Calculated properties

Within PET-OMat-S (machine-learned potential), sodium aluminum germanide (NaAlGe) in P4/nmm, no. 129 is found to have a formation enthalpy of -0.20 eV per atom.